Calculated properties

Within HSE06 hybrid DFT, PbCuSbTe3 (P21/m) is found to have an avg. NN distance at the Pb site (10 neighbors) of 3.416 Å.